Simulation summary

formula	symmetry	theory	K0 [GPa]
Sn4SiGe5	R3m	rev-vdW-DF2	45
Cu12AlZnBi2	P-6m2	SevenNet-l3i5 (machine-learned potential)	90